First-principles data

| compound | symmetry | case | functional | modulus of rigidity (G) [GPa] | tensile modulus [GPa] |
|---|---|---|---|---|---|
| CeHfCo$_{6}$B$_{4}$ | #191 | no spin | DFT (r2SCAN) | 125 | 317 |
| Mo$_{5}$GeB$_{2}$ | #140 | - | DFT (r2SCAN) | 135 | 347 |
| Sr$_{2}$Cr(BO$_{3}$)$_{2}$ | #12 | - | r2SCAN+rVV10 | 42.4 | 110 |
| BiAl2SbO6 | P-1 | - | r2SCAN+rVV10 | 35 | 85 |
| RhIr$_{3}$S$_{6}$ | #146 | - | DFT (r2SCAN) | 93 | 236 |
| Ni5Al3Si2 | I4/m | - | DFT (PBE) | 56.4 | 153 |
| La$_{2}$GaGe$_{2}$ | #127 | - | DFT (r2SCAN) | 32 | 81.6 |
| SmScSi | P4/nmm | - | DFT (PBE) | 40 | 101 |
| LuRhPb | #189 | no spin | DFT (r2SCAN) | 41.3 | 110 |
| GdHfTa$_{3}$C$_{5}$ | #8 | - | DFT (r2SCAN) | 187.4 | 453 |
| Cs$_{3}$CoF$_{5}$ | #215 | - | DFT (r2SCAN) | 7 | 19 |
| VPt$_{3}$ | #194 | - | DFT (PBE) | 73.8 | 201 |
| K$_{2}$Cr(BO$_{3}$)$_{2}$ | #166 | - | r2SCAN+rVV10 | 34.5 | 92.5 |
| RbNaBe2O3 | Pna21 | - | r2SCAN+rVV10 | 26 | 67 |
| CsGaTe$_{2}$ | #15 | - | r2SCAN+rVV10 | 6 | 17 |
| KRe$_{3}$O$_{2}$N$_{4}$ | #8 | - | r2SCAN+rVV10 | 52 | 135 |
| CaRu$_{2}$Ge$_{2}$ | #139 | - | DFT (r2SCAN) | 56 | 144 |
| Na$_{2}$CrO$_{4}$ | #63 | - | DFT (r2SCAN) | 22.2 | 57 |
| Sc3Ni2ZnAl3 | P-62m | - | DFT (r2SCAN) | 58 | 147 |
| LuAu$_{3}$ | #59 | - | DFT (r2SCAN) | 35 | 95 |
| RuSe2 | Pa-3 | - | DFT (r2SCAN) | 103 | 252 |
| V$_{6}$SeS$_{11}$ | #6 | - | r2SCAN+rVV10 | 30 | 74 |
| NbO2Cl | Pnma | - | r2SCAN+rVV10 | 25 | 61 |
| Ba$_{2}$TaO$_{3}$(BO$_{3}$) | #11 | - | DFT (r2SCAN) | 30 | 81 |